Calculated properties

Calculations on alpha-BeCl2 in Ibam, no. 72 (+1.5% [001] uniaxial strain) with PET-OMAD-S+D3(BJ) (machine-learned potential) yield a strain energy per atom of 1.054 meV atom⁻¹ and a stress along the uniaxial loading direction (positive for tension) of 1.072 GPa.
Calculations on TaNb2CO2 in Cm, no. 8 (+1.5% [010] uniaxial strain) with PET-OMat-S (machine-learned potential) yield a strain energy per atom of 2.511 meV atom⁻¹ and a stress along the uniaxial loading direction (positive for tension) of 4.600 GPa.
With MACE-MPA-0 (machine-learned potential), we obtain for ScCu4In3O8 in C2/m (+0.8% biaxial strain in the (001) plane) a strain energy per atom of 1.116 meV atom⁻¹ and an average in-plane stress (tensile positive) of 1.586 GPa.
Calculations on Mg2AuAg in Fm-3m, no. 225 (under biaxial strain of +3% in the (111) plane) with GGA-PBE (remark: doubtful) yield a strain energy per atom of 13.96 meV atom⁻¹.
With PET-OMat-S (machine-learned potential), we obtain for an isolated sheet of W2SSe3 (biaxially strained in plane by -0.5%) a strain energy per atom of 0.625 meV atom⁻¹ and an average in-plane stress (tensile positive) of -0.627 N/m.
With GGA-PBE, we obtain for CuAl2-type AgIn2 (under biaxial strain of +2.4% in the (100) plane) (remark: doubtful) a strain energy per atom of 6.514 meV atom⁻¹.
With GGA-PBE, we obtain for TaNbC in P-3m1, no. 164 (+1.5% biaxial strain in (11-20), no Poisson relaxation) a strain energy per atom of 10.89 meV atom⁻¹ and an average in-plane stress (tensile positive) of 7.903 GPa.
With GGA-PBEsol, we obtain for CdAs2O6 in P-31m, no. 162 (under biaxial strain of +0.75% in the (0001) plane) a strain energy per atom of 1.383 meV atom⁻¹ and an average in-plane stress (tensile positive) of 2.904 GPa.
Calculations on TiSnS4 in Imma, no. 74 (sheared by +3.6% between the [010] and [001] axes) with AM05 yield a strain energy per atom of 2.748 meV atom⁻¹ and a τ_shear of 1.124 GPa.
With GGA-PBEsol, we obtain for cubic WO3 (-1.5% [001] uniaxial strain) a strain energy per atom of 6.862 meV atom⁻¹ and a stress along the uniaxial loading direction (positive for tension) of -10.43 GPa.
With PET-MAD-S 1.6+D3(BJ) (machine-learned potential), we obtain for In3GaPAs3 in Pm, no. 6 (+2.4% biaxial strain in (100), no Poisson relaxation) a strain energy per atom of 11.81 meV atom⁻¹ and an average in-plane stress (tensile positive) of 2.916 GPa.
Calculations on ZrTi5N6 in C2/m, no. 12 (+1.5% uniaxial deformation along [100], cell otherwise fixed) with PET-OMAD-S (machine-learned potential) yield a strain energy per atom of 2.845 meV atom⁻¹ and a stress along the uniaxial loading direction (positive for tension) of 6.212 GPa.
With PET-OMat-S (machine-learned potential), we obtain for In2GaAl2P5 in Cm, no. 8 (under biaxial strain of -3% in the (010) plane) a strain energy per atom of 18.95 meV atom⁻¹ and an average in-plane stress (tensile positive) of -4.526 GPa.
With GGA-PBE, we obtain for GeSiN2O in Cm, no. 8 (under biaxial strain of -2.4% in the (100) plane) a strain energy per atom of 13.03 meV atom⁻¹ and an average in-plane stress (tensile positive) of -6.365 GPa.
With PET-OMAD-S (machine-learned potential), we obtain for Li3SbO4 in I4/mmm, no. 139 (under biaxial strain of +0.8% in the (001) plane) a strain energy per atom of 1.174 meV atom⁻¹ and an average in-plane stress (tensile positive) of 2.502 GPa.
Calculations on Hf2TiS3Se3 in Cm, no. 8 (under biaxial strain of -1.5% in the (001) plane) with PET-MAD-S 1.6+D3(BJ) (machine-learned potential) yield a strain energy per atom of 5.065 meV atom⁻¹ and an average in-plane stress (tensile positive) of -2.389 GPa.
With GGA-PBEsol, we obtain for CdHgSe2 in P-4m2, no. 115 (under biaxial strain of -0.5% in the (001) plane) a strain energy per atom of 0.199 meV atom⁻¹ and an average in-plane stress (tensile positive) of -0.200 GPa.
Calculations on InGaAl2P4 in R3m, no. 160 (under biaxial strain of +0.75% in the (10-10) plane) with GFN1-xTB (tight binding) yield a strain energy per atom of 1.035 meV atom⁻¹ and an average in-plane stress (tensile positive) of 0.967 GPa.
With GFN1-xTB (tight binding), we obtain for PdNi7Si8 in Cm, no. 8 (under biaxial strain of -1% in the (001) plane) (remark: doubtful: it relaxed to a cell whose proportions differ from the given one's by over 8%) a strain energy per atom of 1.204 meV atom⁻¹ and an average in-plane stress (tensile positive) of -1.341 GPa.
Calculations on an isolated sheet of WTe2 (biaxially strained in plane by -0.75%) with SevenNet-0 (machine-learned potential) yield a strain energy per atom of 1.417 meV atom⁻¹ and an average in-plane stress (tensile positive) of -0.842 N/m.
Calculations on MnAu2 in I4/mmm, no. 139 (under biaxial strain of +1.6% in the (001) plane) with PET-OMat-S (machine-learned potential) yield a strain energy per atom of 2.965 meV atom⁻¹ and an average in-plane stress (tensile positive) of 1.784 GPa.
Calculations on InGaCl2Br2 in C2/m, no. 12 (under biaxial strain of +1% in the (100) plane) with LDA yield a strain energy per atom of 0.937 meV atom⁻¹ and an average in-plane stress (tensile positive) of 0.595 GPa.
Calculations on CdBiO2Cl in P21/m (+0.5% uniaxial strain along [001]) with PBE+D3(BJ) yield a strain energy per atom of 0.083 meV atom⁻¹ and a stress along the uniaxial loading direction (positive for tension) of 0.309 GPa.
Calculations on GeBi3SbS7 in P3m1, no. 156 (under biaxial strain of -3% in the (0001) plane) with LDA yield a strain energy per atom of 15.04 meV atom⁻¹ and an average in-plane stress (tensile positive) of -3.571 GPa.